According to DFT-PBEsol, a (11-20) film of TiN (about 7 Å thick, with Cr for the outermost Ti) has a mean nearest-neighbor separation of 1.983 Å, a geometric thickness (center to center of the outermost atoms) of 5.329 Å and a nearest-neighbor distance between a substituted site and the rest of the film of 1.853 Å.
At the optB86b-vdW level, a scandium dopant on a titanium site (site 1 of 2) in As3 Co4 Sb1 Ti4 (P-43m, no. 215) (1 in 8) shows a calculated widest band gap in the vicinity of the Fermi level of 1.110 eV and a calculated highest occupied to lowest unoccupied eigenvalue gap of 0.000 eV.